Crystal, Space group, Theory, 300 K mean free path of conduction electrons [nm]
cubic lanthanum rhodium carbide LaRh3C, Pm-3m, "phonons alone in PBEsol, at 300 K", 21.3